{"formula": "isolated neutral S–Mn atom pair", "case": "lowest state found, repulsive part of V(R), classical collision of moving Mn with stationary S, lab-frame projectile energy", "xc": "scalar-relativistic r2SCAN", "remark": "not checked against measurements", "nuclear stopping cross section (at 271 eV) [eV Å²]": 378, "nuclear stopping cross section (at 814 eV) [eV Å²]": 685, "nuclear stopping cross section (at 2714 eV) [eV Å²]": 1130, "nuclear stopping cross section (at 8141 eV) [eV Å²]": 1560}
{"formula": "pseudomorphic aluminum on a single layer of MoS2", "case": "1 monolayer", "xc": "r2SCAN+rVV10", "work function [eV]": 3.72, "shortest distance from the first layer to substrate S [Å]": 2.50, "Bader charge per atom of the first layer [e]": 0.35, "magnitude of the top layer's Hirshfeld spin moment per atom [μB]": 0.00}
{"formula": "monoclinic HfO2", "sg": "P21/c", "case": "Br on O's site, on the O site with 3 Hf neighbours at a mean 2.08 Å, net spin 1 μB at charge +4 and 0 μB at charge +3", "xc": "DD-r2SCAN", "remark": "it has rearranged away from the named sites; one charge is never the lowest (negative U); such values missed their lab check", "effective phonon energy (charge +4, along the +4/+3 configuration coordinate) [meV]": 23, "relaxation energy (charge +3, from the geometry of charge +4) [eV]": 1.30, "Huang Rhys factor (charge +3, from the geometry of charge +4)": 44, "effective phonon energy (charge +3, along the +4/+3 configuration coordinate) [meV]": 25, "emission width at 0 K (electron capture at charge +4) [eV]": 0.52}
{"formula": "dissociation of adsorbed CHNC(CH3)NCH into adsorbed CHNC(CH3)NC and H on the Al/Co-terminated CoAl(110) surface", "xc": "rev-vdW-DF2", "remark": "this method missed its lab check", "activation barrier from the adsorbed reactant [eV]": 0.33}
{"formula": "amorphous In-Ga-Zn oxide (In:Ga:Zn = 3:1:2)", "case": "In atom (bonded to 6 O; 3.69 Å from the defect) at an O vacancy holding two H (charge 0; as two H on metals; the missing O was bonded to 2 In, 1 Ga and 1 Zn; nearest metals In at 2.1 Å, In at 2.1 Å, Ga at 2.3 Å, Zn at 2.8 Å and Ga at 3.3 Å)", "xc": "HSE06 on r2SCAN geometries", "remark": "such values missed their lab check, which had only other elements; a learned potential made the glass; includes a lasting rearrangement of the glass; the sign means little, as η is near 1", "quadrupole coupling C_Q of ¹¹⁵In [MHz]": 394}
{"formula": "c-BN", "case": "O substitutional on N, charge-state-specific ground-state geometry", "xc": "HSE06 hybrid DFT", "remark": "not checked against measurements", "change in formation energy at a hydrostatic volume change of -1.5% (charge +1, Fermi level at the valence band top) [meV]": 17, "change in formation energy at a hydrostatic volume change of +1.5% (charge +1, Fermi level at the valence band top) [meV]": -17, "change in formation energy at -2% biaxial strain in the (001) plane in the most favourable orientation (charge +1, Fermi level at the valence band top) [meV]": 133, "change in formation energy at +2% biaxial strain in the (001) plane in the most favourable orientation (charge +1, Fermi level at the valence band top) [meV]": 140, "change in formation energy at -1% strain under uniaxial stress along [110] in the most favourable orientation (charge +1, Fermi level at the valence band top) [meV]": 60, "change in formation energy at +1% strain under uniaxial stress along [110] in the most favourable orientation (charge +1, Fermi level at the valence band top) [meV]": 36}
{"formula": "a-InGaZnO4 at a low density of 5.53 g/cm³", "case": "O atom (bonded to 3 In and 1 Zn; 3.86 Å from the defect) at interstitial H (charge +1; as a hydroxyl; nearest metals Zn at 2.4 Å, Ga at 2.5 Å, Ga at 2.5 Å, In at 2.6 Å and In at 3.0 Å)", "xc": "LAK on r2SCAN geometries", "remark": "such values missed their lab check; a learned potential made the glass", "quadrupole coupling C_Q of ¹⁷O [MHz]": -2.44}
{"formula": "first transition state in the aqueous cleavage of the Si-O bond of Si(OSi(OH)3)2(OH)-OSi(OH)3 (a cluster model of SiO2) by HF with H3O⁺", "case": "3 further explicit waters, etchant at 1 mol/L, its parts already together, associative path; at this point: Si-F forms and H transfer", "xc": "ωB97M-V/SMD//B3LYP-D4", "Si-O Wiberg bond order (bond to the leaving group)": 0.68, "intrinsic atomic orbital charge on the central Si [e]": 1.93, "intrinsic atomic orbital charge on the leaving O [e]": -1.01, "Si-F Wiberg bond order (forming bond)": 0.25}
{"formula": "3C-SiC", "sg": "F-43m", "case": "Pt on C's site, charge +1, 1 unpaired electron, no free-carrier scattering", "xc": "HSE06 (partly with r2SCAN force constants) + T-matrix and Boltzmann transport", "remark": "the same calculation in r2SCAN missed its lab check on dopants that give free carriers; the defect's scattering is probably a little low; leaves out scattering by the defect's spin or reorientation; rough, as it's largely extrapolated to long waves; from a small supercell, whose images affect the defect strongly", "lattice thermal conductivity at 300 K (1e21 defects/cm³) [W/(m K)]": 38.4}
{"formula": "atomic nitrogen adsorbed as a layer on Co(0001)", "case": "0.85 nm² of surface per periodic cell", "xc": "harmonic free energies on optB88-vdW//rev-vdW-DF2", "remark": "not checked against measurements; rough, and ignores reactions", "equilibrium coverage (200 °C, under 10 Pa of N2) [per nm²]": 0.0, "equilibrium coverage (300 °C, under 10 Pa of N2) [per nm²]": 0.0, "equilibrium coverage (400 °C, under 10 Pa of N2) [per nm²]": 0.0}
{"formula": "3-layer stack of GaSe in AbbA BccB CbbC stacking", "case": "stacking notation starts at the bottom, capitals mark anions", "xc": "rev-vdW-DF2", "remark": "not checked against measurements", "mean electrostatic potential at layer 2's atoms minus layer 1's (from the bottom) [mV]": -14.8, "mean electrostatic potential at layer 3's atoms minus layer 2's (from the bottom) [mV]": -10.4}
{"formula": "the reaction AlClF2* → AlF2* + Cl* on Al/Rh-terminated RhAl(110)", "xc": "harmonic transition-state theory on r2SCAN+rVV10//rev-vdW-DF2", "remark": "the same calculation in rev-vdW-DF2 missed its lab check on barriers", "log10 of the forward rate constant in s⁻¹ (200 °C)": 10.5, "log10 of the forward rate constant in s⁻¹ (300 °C)": 10.9, "log10 of the forward rate constant in s⁻¹ (400 °C)": 11.1, "log10 of the backward rate constant in s⁻¹ (300 °C, per site at unit coverages)": 9.6, "log10 of the reaction probability per collision from the gas (300 °C)": 0.0}
{"formula": "rearranged form of bare β-Si3N4(0001), after replacing 2 N by 3 O at 2.7 places per nm²", "case": "simulation cell with a 1.50 nm² cross-section parallel to the surface", "xc": "r2SCAN+rVV10", "remark": "a rebuilt layer, which a real surface needn't reach", "number of broken back bonds in the cell": 3}
{"formula": "wurtzite-type GaN with antimony substituted on 8.33% of the cation sites", "case": "stress-free, Ga44Sb4N48 SQS supercell, one configuration", "xc": "HSE06 hybrid DFT", "remark": "not checked against measurements", "longitudinal sound speed along c at open circuit [km/s]": 7.56}
{"formula": "Si", "case": "substitutional In, charge 0, spin 1/2, about Cs symmetry, nucleus: Si with 4 Si at 2.35 to 2.36 Å, 6.14 Å from the atom with the most spin, mean of 2 alike", "xc": "r2SCAN on HSE06 geometries", "remark": "the cell is far too small for this state", "net spin on the atom (in its Voronoi cell) [electrons]": 0.019}
{"formula": "La on Hf's site in a stack of amorphous HfO2 and amorphous SiO2 between TiN(001) electrodes with 1.7 more O per nm²", "case": "distance 2.9 Å to the electrode's outermost atomic plane, interface 1 with amorphous HfO2, bonds to 1 N + 6 O, 8.6×10¹³ cm⁻²", "xc": "LAK", "remark": "one site in one model; includes a wider rearrangement of the stack; not checked against measurements", "formation energy at the electrode's Fermi level (against double hcp La and hcp Hf) [eV]": 0.99}
{"formula": "the transition state of the gas-phase ligand exchange Rh(CH2CHCH2)(CO)2 + Si2H6 → RhH(CO)2 + CH2CHCH2SiH2SiH3", "case": "singlet path, step 2 of 2", "xc": "ωB97X-D3(BJ)", "magnitude of the imaginary frequency [cm-1]": 157, "Rh-Si distance (additional bond between the two reactants) [Å]": 2.55, "Rh-Si Mayer bond order (additional bond between the two reactants)": 0.42, "total Hirshfeld charge on the first reactant's atoms [e]": 0.17}
{"formula": "a-Nb2O5", "case": "one Ar atom, at one supercell's bottleneck, ringed by 7 Nb and 7 O atoms and centred 1.84 Å from the nearest atom of the empty host, with a closest Ar–O contact of 2.46 Å", "xc": "r2SCAN on r2SCAN+rVV10 geometries", "remark": "not checked against measurements; a learned potential made the glass; bonds of the glass change", "barrier to permeation (highest point of the easiest path through the glass, relative to the free gas) [eV]": 2.67, "barrier to diffusion (highest point of the easiest path through the glass, relative to the lowest site) [eV]": 2.15}
{"formula": "2D GeSe (monolayer, SnS prototype)", "case": "biaxial strain of +2%, optimized from a polar starting geometry", "xc": "HSE06 on r2SCAN+rVV10 geometries", "remark": "not checked against measurements", "in-plane 2D polarization [pC/m]": 478, "effective charge of a metal atom over its polar displacement [e]": 4.2}
{"formula": "gas-phase dissociation AlH2(NEt2) → AlH2 + NEt2", "xc": "B2GP-PLYP-D3(BJ)//ωB97X-D3(BJ)", "remark": "not checked against measurements", "bond dissociation energy at 0 K [eV]": 4.02}
{"formula": "the reaction Ru(C6H6)(chd)* → Ru(cyclo[CCHCHCHCHCH])(chd)* + H* on Ru(0001) precovered with 7.5 H per nm²", "case": "1.59 nm² cell, chd: 1,3-cyclohexadiene", "xc": "harmonic transition-state theory on RPBE//rev-vdW-DF2", "remark": "any barrier to entering the layer is left out; may be too fast, as any rise to the separated fragments isn't counted", "log10 of the reaction probability per collision from the gas (300 °C, if the layer doesn't block it)": -12.2}
{"formula": "Al(CH3O)Cl* on Al-terminated Al3Ta(110)", "xc": "RPBE//rev-vdW-DF2", "remark": "the same calculation in rev-vdW-DF2 missed its lab check", "formation energy (against Al(s), CH4(g), H2O(g), HCl(g) and H2(g)) [eV]": -1.35}
{"formula": "alpha-quartz SiO2", "sg": "P3221", "case": "B substitutional on Si neighboring a missing O atom, charge-state-specific ground-state geometry", "xc": "DD-r2SCAN", "remark": "its two charges lie on unlike sites or axes; not checked against measurements", "transition level above valence band (+1/0) [eV]": 6.41, "pressure coefficient of the transition level's height above the valence band (+1/0) [meV/GPa]": 6, "pressure coefficient of the transition level's depth below the conduction band (+1/0) [meV/GPa]": 123}
{"formula": "reaction Pt(C2H4)(CO)2(g) + e⁻ → Pt(CO)2⁻(g) + C2H4(g)", "xc": "PBE0-D3(BJ)//ωB97X-D3(BJ)", "remark": "not checked against measurements", "thermochemical threshold energy at 0 K [eV]": 0.16}